First-principles data

Task: estimate the r²SCAN result for Ag2GaAlO4 (space group I-4).
Answer: isochoric specific heat at 298 K 0.411 J/(g K)

Q: What does r²SCAN+U give for VMoO5 (space group Cm)?
A: The isochoric specific heat at 298 K is 0.557 J/(g K).

Q: What does r²SCAN+U give for MnOF (space group C2/m)?
A: The isochoric specific heat at 298 K is 0.651 J/(g K).

Q: What does r²SCAN give for M′-TaSmO4?
A: The isochoric specific heat at 298 K is 0.289 J/(g K).

Task: estimate the r²SCAN result for orthorhombic Mo3Sc2O12.
Answer: isochoric specific heat at 298 K 0.551 J/(g K)

Q: What does r²SCAN give for InAlP2 (space group I-42d)?
A: The isochoric specific heat at 298 K is 0.422 J/(g K).

Q: What does r²SCAN give for PdCuO2 (space group Pmna)?
A: The isochoric specific heat at 298 K is 0.381 J/(g K).

Q: What does r²SCAN give for V2ScYO8 (space group I-4m2)?
A: The isochoric specific heat at 298 K is 0.606 J/(g K).

Q: What does r²SCAN give for Al2BiSbO8 (space group Cmmm)?
A: The isochoric specific heat at 298 K is 0.412 J/(g K).

Task: estimate the r²SCAN+rVV10 result for HgCsAsS3 (space group P21/c).
Answer: isochoric specific heat at 298 K 0.277 J/(g K)

Q: What does r²SCAN+rVV10 give for S4I2O15 (space group P1)?
A: The isochoric specific heat at 298 K is 0.551 J/(g K).

Q: What does r²SCAN give for BaSr3O4 (space group Cmmm)?
A: The isochoric specific heat at 298 K is 0.391 J/(g K).

Task: estimate the r²SCAN+U+rVV10 result for V3As2O9 (space group P4bm).
Answer: isochoric specific heat at 298 K 0.567 J/(g K)

Q: What does r²SCAN+rVV10 give for MgZrSe3 (space group P21/m)?
A: The isochoric specific heat at 298 K is 0.335 J/(g K).

Q: What does r²SCAN give for Ag2B2Se3S (space group C2)?
A: The isochoric specific heat at 298 K is 0.336 J/(g K).

Task: estimate the r²SCAN result for Mg2CaSbN (space group P4/mmm).
Answer: isochoric specific heat at 298 K 0.491 J/(g K)

Task: estimate the r²SCAN+U result for NbTiO4 (space group C2/m).
Answer: isochoric specific heat at 298 K 0.552 J/(g K)

Task: estimate the r²SCAN+rVV10 result for (NH4)2C2O4·H2O (space group P21212).
Answer: isochoric specific heat at 298 K 1.37 J/(g K)

Q: What does r²SCAN give for Zr(AsO4)F (space group C2/m)?
A: The isochoric specific heat at 298 K is 0.516 J/(g K).

Task: estimate the r²SCAN result for CsSiP2O7F (space group P21).
Answer: isochoric specific heat at 298 K 0.532 J/(g K)

Task: estimate the r²SCAN+rVV10 result for rock-salt CaTe (space group Fm-3m).
Answer: isochoric specific heat at 298 K 0.287 J/(g K)

Task: estimate the r²SCAN result for PN2H (space group P2/c).
Answer: isochoric specific heat at 298 K 0.788 J/(g K)

Task: estimate the r²SCAN result for GaAg2BS4 (space group I-4).
Answer: isochoric specific heat at 298 K 0.403 J/(g K)

Q: What does r²SCAN give for RhPSe (space group P213)?
A: The isochoric specific heat at 298 K is 0.307 J/(g K).

Task: estimate the r²SCAN result for La2CaF8 (space group C2/m).
Answer: isochoric specific heat at 298 K 0.517 J/(g K)

Q: What does r²SCAN give for NaCu2Se2O10H2 (space group C2/m)?
A: The isochoric specific heat at 298 K is 0.615 J/(g K).

Q: What does r²SCAN give for K2Mg(H2P2O7)2·2H2O (space group P-1)?
A: The isochoric specific heat at 298 K is 0.862 J/(g K).

Task: estimate the r²SCAN result for AlZnIrTi (space group F-43m).
Answer: isochoric specific heat at 298 K 0.273 J/(g K)

Task: estimate the r²SCAN+rVV10 result for ScY2LaSe6 (space group R3).
Answer: isochoric specific heat at 298 K 0.287 J/(g K)

Task: estimate the r²SCAN result for RhEuSr3O6 (space group R-3c).
Answer: isochoric specific heat at 298 K 0.376 J/(g K)

Task: estimate the r²SCAN result for hexagonal LiKSO4.
Answer: isochoric specific heat at 298 K 0.833 J/(g K)

Task: estimate the r²SCAN+rVV10 result for AgTbBaTe3 (space group Cmcm).
Answer: isochoric specific heat at 298 K 0.187 J/(g K)